HISS run on O-decorated V_P near the In-terminated interface of Al2O3 on InP(001), 2.0 Å into the InP from interface 1, the upper cation-terminated (001) face of InP against Al2O3 (remark: one site in one model; includes a wider rearrangement of the stack; the same calculation in HSE06 missed its lab check) finished: (+1/-1) charge transition level above the VBM of InP = 1.28 eV
r2SCAN run on one additional B atom incorporated in an amorphous Ta36Si14N50 matrix, mean over cells, without zero-point energy (remark: not checked against measurements; the glass itself settled at a saddle, which makes this unsure; for H in metallic glasses such barriers are mostly above the measured ones; a learned potential made the glass) finished: Ea,P per atom (α-rhombohedral B as reference) = 2.35 eV
r2SCAN run on amorphous GaZnO_x (Ga/Zn = 2/1), O atom (bonded to 2 Ga and 1 Zn; 3.68 Å from the defect) at an O vacancy (charge +2; the missing O was bonded to 2 Ga and 1 Zn; nearest metals Ga at 1.9 Å, Ga at 2.2 Å, Zn at 2.5 Å, Ga at 3.4 Å and Ga at 3.5 Å) (remark: such values missed their lab check; a learned potential made the glass) finished: ¹⁷O quadrupole coupling C_Q (eQV_zz/h) = 4.65 MHz, η (EFG) = 0.51
harmonic transition-state theory on RPBE//rev-vdW-DF2 run on reaction Ir(MeCp)(cod)* → Ir(cod)* + (MeCp)* on Ir(211) precovered with 7.7 CO per nm², 1.82 nm² cell, cod: 1,5-cyclooctadiene (remark: no saddle, and the path may rise further; may be too fast, as any rise to the separated fragments isn't counted; the reactant is unbound in this method, so this means little) finished: decadic logarithm of the forward rate coefficient in s⁻¹ at 200 °C = -29.6, decadic logarithm of the forward rate coefficient in s⁻¹ at 300 °C = -22.5, decadic logarithm of the forward rate coefficient in s⁻¹ at 400 °C = -17.6
r²SCAN-D4/SMD//B3LYP-D4 run on the aqueous oxidation of the Ge-Ge bond of GeH3-GeH3 (a cluster model of germanium) by H2O2 with NH3, 3 further explicit waters, etchant at 1 mol/L, its parts already together, one-step oxidation (remark: this method missed its lab check; the change with temperature is unreliable; ωB97M-V's barriers for Ge and SiGe are far above those from measured etch rates) finished: log10(k_Eyring/s⁻¹) per bond at 80 °C with 1 mol/L pre-associated etchant = -3.9
r2SCAN run on zinc blende SiC, diffusion of interstitial K, path: the lowest for long-range travel, charge +1 (remark: a change of spin could lower the barrier; not checked against measurements) finished: ΔP_min, lowest principal value of the transition-state elastic dipole tensor less the orientational average of the ground-state one (P > 0 for expansion) = -5.9 eV, middle principal value of the elastic dipole difference between the transition state and the orientational average of the ground state, positive for expansion = 2.1 eV, highest principal value of the activation elastic dipole tensor (saddle point minus orientation-averaged ground state, positive for expansion) = 17.1 eV
PBEsol run on Ru substituted on the Al sublattice at the Al-terminated θ-CuAl2(001) ‖ O-terminated α-quartz SiO2(0001) coincidence interface, one solute atom per 1.08 nm², matched at 3:5 surface cells, rotated by 15°, SiO2 strained by 3.5% and -0.4% (remark: not checked against measurements; an idealized interface, with no sites tried inside the SiO2; the partner has distorted; a lower, rearranged form isn't counted; may depend strongly on the coverage; the solute relaxes over 1 Å off that site) finished: segregation energy at the most stable site, relative to a substitutional site in bulk CuAl2 (negative = favorable segregation) = -0.67 eV
LAK on r²SCAN geometries run on amorphous InZnO_x (In/Zn = 2/1), O atom (bonded to 4 In; 2.60 Å from the defect) at interstitial H (charge +1; as a hydroxyl; nearest metals Zn at 2.3 Å, In at 2.6 Å, In at 2.7 Å, In at 2.7 Å and In at 2.8 Å) (remark: such values missed their lab check; a learned potential made the glass; the structure isn't a minimum in HSE06) finished: ¹⁷O quadrupole coupling C_Q (eQV_zz/h) = 2.89 MHz
r²SCAN+rVV10//rev-vdW-DF2 run on P(CH3)3 on the (001) face of Al/Cu-terminated η2-CuAl in the b < c < a setting (remark: the same calculation in rev-vdW-DF2 missed its lab check on binding energies) finished: ΔG of adsorption at 200 °C and a pressure of 10 Pa, harmonic adsorbate model = -0.28 eV, ΔG of adsorption at 300 °C and a pressure of 10 Pa, harmonic adsorbate model = -0.04 eV, ΔG of adsorption at 400 °C and a pressure of 10 Pa, harmonic adsorbate model = 0.20 eV
PBEsol on HSE06 geometries run on h-BN, N on the B site paired with a Be-on-B substitution, at the measured lattice, charge 0, spin 1/2, about Cs symmetry, nucleus: N with 3 B at 1.43 to 1.44 Å, 2.89 Å from the atom with the most spin finished: isotropic hyperfine parameter A_iso of ¹⁴N = 0.36 MHz, nitrogen-14 anisotropic hyperfine parameter (A∥ − a)/2 = 1.85 MHz, local spin population from Voronoi analysis = 0.035 electrons
LAK on r²SCAN geometries run on amorphous InGaO_x (In/Ga = 1/2), In atom (neighbours O at 2.10, 2.12, 2.15 and 2.34 Å; H at 1.83 Å; nearest metal Ga at 3.02 Å; 1.83 Å from the defect) at an O vacancy with one H 2.4 Å away (charge 0; as H on metal; the missing O was bonded to 2 In and 1 Ga; the metals nearest to the vacant site are Ga at 1.7 Å, In at 2.0 Å, In at 2.6 Å, In at 3.1 Å and Ga at 3.5 Å) (remark: not checked against measurements; a learned potential made the glass; the isotropic part lacks core polarization; this form is never the stable one in HSE06) finished: ¹¹⁵In isotropic hyperfine coupling constant = 40.0 MHz, principal ¹¹⁵In hyperfine coupling constant of least magnitude = 31.0 MHz, ¹¹⁵In HFCC (intermediate-magnitude principal component) = 32.0 MHz, ¹¹⁵In HFCC (largest-magnitude principal component) = 58.0 MHz
ωB97X-D3(BJ) run on product complex (PC) for Ta(CH3O)5 + HCl → Ta(CH3O)4Cl + CH3OH (protolysis, gas phase), singlet finished: entropy with respect to the infinitely separated reactants (298 K, 1 bar) = -150.3 J/(mol K), total Hirshfeld charge of the reactant 1 fragment = 0.11 e
HSE06 band edges on the r²SCAN+rVV10 line-up run on a shorted capacitor of polar (Pca21) ZrO2 (001) between Ti-ended TiN(111) electrodes, 8 cation planes thick, rock-salt TiN strained to fit the film, abrupt single-domain model, polarization counted from cubic fluorite, with 1 O added for each outermost cation at its top interface, polarized toward the top interface (remark: this method missed its lab check) finished: EC − EF at the interface that the polarisation points away from = 1.38 eV, electron Schottky barrier height with polarization pointing toward the interface = 1.58 eV, p-type Schottky barrier with polarisation pointing away from the interface = 4.21 eV, EF − EV at the interface that the polarisation points towards = 4.02 eV
HSE06 run on bixbyite In2O3 in Ia-3, Os-on-In substitution, on the In site with 6 O neighbours at a mean 2.18 Å, net spin 3 μB at charge +2 and 2 μB at charge +1 (remark: the host also self-traps holes; such values missed their lab check) finished: emission linewidth at 0 K for hole capture by the +1 charge state = 0.46 eV
r²SCAN+rVV10 run on hydroxylated anatase TiO2(001), OH_t density = 4.7 nm⁻² (t = terminal), reaction O-H* + O-Ti(OtBu)3* → (O)2Ti(OtBu)2* + tBuOH (later ligand exchange; following O-H* + Ti(OtBu)4 → O-Ti(OtBu)3* + tBuOH; the grafted Ti is bonded to one O and one OH of the surface), 1.28 nm² cell finished: zero-point correction to the activation barrier = -0.09 eV, zero-point energy correction to the reaction energy to the separated products = 0.01 eV
RPBE run on Zn at the coincidence interface of Cu(111) with O-terminated α-quartz SiO2(0001), one solute atom per 0.66 nm², matched at 4:1 surface cells, rotated by 0°, SiO2 strained by 2.8% and 2.8% (remark: not checked against measurements; an idealized interface, with no sites tried inside the SiO2) finished: lowest segregation energy, referenced to a substitutional site in bulk Cu (negative values favour segregation) = -0.14 eV
binary-encounter-Bethe (BEB) theory on G0W0 levels//ωB97X-D3(BJ) run on gaseous IrCl(CO), name: carbonylchloroiridium (remark: not checked against measurements) finished: maximum total electron ionization cross section σ_max = 12.8 Å², electron energy at the ionization cross section maximum = 75 eV
r²SCAN-D4//ωB97X-D3(BJ) run on gas-phase protolysis MnCp2 + HBr → MnCpBr + CpH (remark: the same calculation in ωB97M-V missed its lab check on transition metals' reaction enthalpies; a ground state's spin is unsure) finished: enthalpy change of the reaction at 298 K = -65.2 kJ/mol
DD-r²SCAN run on ZnSe, Se-site vacancy paired with a N-on-Se substitution, in its lowest form at each charge (remark: not checked against measurements) finished: charge-state transition level (+/-) referenced to the VBM = 1.89 eV, rate of change with pressure of ET − EV for the (+1/-1) level = -135 meV/GPa, pressure coefficient of EC − ε(+1/-1) = 205 meV/GPa
ωB97M-V/C-PCM//B3LYP-D4 run on the aqueous cleavage of the Si-O bond of Si(OSiH3)(CH3)2-OSiH3 (a cluster model of a low-k organosilicate) by acid hydrolysis with H3O⁺, 3 further explicit waters, etchant at 1 mol/L, an alternative to the lowest path found, associative path (remark: this method missed its lab check; probably too high, as the hydronium must stay beside the bond) finished: ΔG‡(25 °C, largest rise from reactants or any earlier minimum) = 94.4 kJ/mol
rev-vdW-DF2//r²SCAN+rVV10 run on α-cristobalite SiO2(101) with 4.9 single silanols per nm², reaction O-H* + Ti(NEtMe)4 → O-Ti(NEtMe)3* + HNEtMe (first ligand exchange), 1.63 nm² cell (remark: not checked against measurements) finished: initial-state adsorption energy ΔE_ads (negative if energetically favourable) = -1.09 eV, ΔE_rxn (separated reactants → separated products) = -1.32 eV, reaction energy ΔE at the best site sampled, with reactants and products at infinite separation = -1.69 eV, reaction energy ΔEr before product desorption, referenced to the separated reactants = -1.68 eV, desorption energy E_des of the gaseous product = 0.35 eV
PBEsol on HSE06 geometries run on cubic Y2O3 in Ia-3, Cu on Y's site, charge -1, spin 1/2, on the Y site with 6 O at a mean 2.28 Å, about C1 symmetry, nucleus: Cu with 4 O at 1.96 to 2.13 Å, part of the defect and with the most spin finished: local spin population from Voronoi analysis = 0.572 electrons
r2SCAN run on monoclinic ZrO2, Si-on-Zr substitution paired with a Ge-on-Zr substitution, in its lowest form at each charge (remark: not checked against measurements) finished: charge-state transition level (+/0) referenced to the VBM = 0.24 eV, rate of change with pressure of ET − EV for the (+1/0) level = 10 meV/GPa, pressure coefficient of EC − ε(+1/0) = -9 meV/GPa
r²SCAN+rVV10//rev-vdW-DF2 run on reaction Mo(cyclo[CCHCHCHCHCH])(C6H6)* → Mo(C6H6)* + cyclo[CCHCHCHCHCH]* on Mo/Si-terminated tetragonal MoSi2(110) (remark: the same calculation in rev-vdW-DF2 missed its lab check) finished: activation energy (Ea) relative to the adsorbed reactant state = 0.81 eV